Crystal; Symmetry; Case; Theory; Remark; Result
Mn2ZrTiO6; R3; +1.5% uniaxial strain along [1-100]; DFT-PBEsol; doubtful; harmonic average of the effective mass of holes over crystal directions 4.269 m₀
rhombohedral InB₃N₂As₂; R3m; at 16 GPa; DFT-PBEsol; -; (V − V_0)/V_0 -8.844 %
rhombohedral Sr₃TeO₆ (tristrontium tellurate); R3̄; -; CHGNet 0.3.0 (machine-learned potential); -; incompressibility 95 GPa
GaIn6P7; R3m; -; DFT-PBEsol; -; harmonic average of the effective mass of holes over crystal directions 0.128 m₀
trigonal NbSi₄C₅; P3m1; -; DFT-PBEsol; -; N(E) within ~0.2 eV of E_F 0.322 states/eV per atom
hafnium nickel stannide half-Heusler; -; -4.5% uniaxial strain along [111], other dimensions held; optB88-vdW; -; lowest q = 0 optical phonon frequency ν_opt (minus sign if imaginary) 172.3 cm⁻¹
ordered W₀.₅Mo₀.₅O₃; -; 2D sheet, +1% uniaxial strain along a shortest lattice vector; DFT-PBE; -; electron band mass 0.52 m₀
trigonal ordered Cd₀.₅Zn₀.₅S; P3m1; -3.6% uniaxial strain along [1-100], other dimensions held; DFT-PBEsol; -; "energy difference ΔE with respect to the unstrained lattice 9.275 meV per atom; uniaxial stress σ (positive in tension) -3.614 GPa"
Hf3Sn3N8; P-6; -; DFT-r2SCAN; -; electron band mass 0.32 m₀
Ti2VC3; Immm; +0.5% biaxial strain in the (100) plane; GFN1-xTB (tight binding); -; "energy difference ΔE with respect to the unstrained lattice 0.605 meV per atom; mean in-plane normal stress in the tension-positive convention 2.259 GPa"
monoclinic ordered Hf₀.₂₅Zr₀.₇₅N; C2/m; -3% uniaxial strain along [100], other dimensions held; DFT-r2SCAN; -; "N(E) within ~0.2 eV of E_F 0.298 states/eV per atom; energy difference ΔE with respect to the unstrained lattice 16.05 meV per atom; uniaxial stress σ (positive in tension) -14.45 GPa"
monoclinic TaVMoSi₆; P2; -2.4% biaxial strain in the (001) plane; DFT-PBE; -; "lattice parameter a 4.565 Å; lattice parameter b 6.341 Å; c-axis lattice parameter 4.705 Å; density 6.890 g/cm³; mean nearest-neighbor separation 2.472 Å; minimum distance from Si to its nearest neighbors 2.450 Å"
CuAu-ordered GaP₀.₅As₀.₅; -; -; GFN1-xTB (tight binding); -; incompressibility 63 GPa
A15 trichromium silicide; -; +4.5% shear strain between [110] and [001]; DFT (LDA); -; N(E) within ~0.2 eV of E_F 0.681 states/eV per atom
rhombohedral CdSnAs₂ (cadmium tin diarsenide); R3m; on the lattice of CdSnP2; DFT-PBEsol; -; "mean nearest-neighbor separation 2.510 Å; mean bond length between the As site and its 4 nearest neighbours 2.551 Å"
TiMoN2; P-3m1; -; DFT-PBEsol; -; net magnetic moment μ 0.08 μB/atom